Calculated properties

When a substitutional magnesium impurity at the yttrium site in cubic Y2O3 (Ia-3) (Wyckoff 24d, CN = 6 (O), d_avg = 2.28 Å) is calculated with DFT-r2SCAN, the shortest Mg–O separation, defect charge +1 is 2.11 angstrom, the Δr(Mg) from the lattice site, q = +1 is 0.26 angstrom, the shortest Mg–O separation, defect charge 0 is 2.02 angstrom and the Δr(Mg) from the lattice site, q = 0 is 0.21 angstrom. We ran r2SCAN+rVV10//rev-vdW-DF2 on CNH2* → CNH* + H* on Ni/Si-terminated NiSi(111) (remark: not checked against measurements) and found that its reaction energy for separately adsorbed reactants and products is -0.28 eV. We ran DFT-PBEsol on the band of the antisymmetric As-H stretch of AsH2 bonded to Ge (one mode per cell) at the reacting site after the step AsH3(g) + H* → AsH2* + H2(g) (at a surface Ge atom) on H-terminated Ge(111) (1.2 nm² surface cell) (remark: the product may have lower forms) and found that its ω_harm is 2099 cm^-1. When the hydrogen interstitial in beta-Si3N4 (overall spin moment 1 μB when the defect charge is 0, 0 μB when it is -1, metastable arrangement when it is 0) is calculated with DFT-r2SCAN (remark: one charge is never the lowest (negative U); such barriers missed their lab check, and real ones can be far lower), the classical barrier for electron capture at charge state 0 (configuration-coordinate diagram) is 0.65 eV. When the recoil ejection of S from the surface of monolayer WS2 (primary knock-on atom S in the topmost position, 3 S–W bonds to the slab, directed along the normal toward vacuum, 1.39 nm² cell, 0 K) is calculated with DFT-r2SCAN, the mean length of its S-W bonds to the surface (before the kick) is 2.40 Å, the atoms-in-molecules (AIM) charge on the kicked S before the impulse is -0.63 e and the average Bader charge on the bonded W neighbours prior to recoil is 1.25 e. When the reaction SiCl2CH3* → SiClCH3* + Cl* on Si-terminated hexagonal MoSi2(10-11) is calculated with rev-vdW-DF2 (remark: not checked against measurements), the reaction energy for separately adsorbed reactants and products is -0.72 eV. We ran r2SCAN+rVV10//rev-vdW-DF2 on TiF4* → TiF3* + F* on N/Ti-terminated TiN(100) (remark: this method puts whole depositions too far uphill) and found that its reaction energy for separately adsorbed reactants and products is 1.34 eV. When orthorhombic antipolar Hf0.5Zr0.5O2 (space group No. 61, Pbca) containing zinc on 9.38% of its cation sites and charge-balancing oxygen vacancies on 4.69% of its O sites (no applied stress, one SQS realization with cell contents Zr15Hf14Zn3O61) is calculated with DFT-r2SCAN (remark: not checked against measurements), the relative energy with respect to the ferroelectric Pca2_1 phase is -9.1 meV per formula unit.